Simulation summary

## Cs5CuNi2O8 (space group Immm, orthorhombic)
r2SCAN+U results
magnetic moment: 0.00 μB per atom

## RbCuZnTe2 (space group I-4m2)
HSEsol results
magnetic moment: 0.00 μB per atom

## NiFe(CN2)2 (space group P-6m2, hexagonal)
r2SCAN+rVV10 results
magnetic moment: 0.00 μB per atom

## CsNO2 (space group P3121)
r2SCAN meta-GGA results
magnetic moment: 0.00 μB per atom

## CsAuSe (space group Cmcm, orthorhombic)
r2SCAN meta-GGA results
magnetic moment: 0.00 μB per atom

## MnFe2Ir2Pt (space group P4/mmm, tetragonal)
DFT (PBE) results
magnetic moment: 0.00 μB per atom

## NaCa5Fe4O10 (space group C2)
r2SCAN+U results
magnetic moment: 0.00 μB per atom

## RbInSn2Br6 (space group Pmc2_1, orthorhombic)
r2SCAN+rVV10 results
magnetic moment: 0.00 μB per atom

## Ni3S4 (space group Fd-3m)
r2SCAN meta-GGA results
magnetic moment: 0.04 μB per atom

## SrZn2P2 (space group Pnma)
r2SCAN meta-GGA results
magnetic moment: 0.00 μB per atom

## RbK2VO4 (space group Ccc2, orthorhombic)
r2SCAN meta-GGA results
magnetic moment: 0.00 μB per atom

## Ta3Pb (space group Pm-3n, cubic)
r2SCAN meta-GGA results
magnetic moment: 0.00 μB per atom

## Ag2FeNbO6 (space group R3, rhombohedral)
DFT (PBE) results
magnetic moment: 0.00 μB per atom

## P2NH3I4 (space group P1, triclinic)
PBE+D3 results
magnetic moment: 0.00 μB per atom

## α-barium pentafluoroaluminate
r2SCAN meta-GGA results
magnetic moment: 0.00 μB per atom

## NaReO3 (space group P2_1/c, monoclinic)
r2SCAN meta-GGA results
remark: the magnetic order is undecided
magnetic moment: 0.10 μB per atom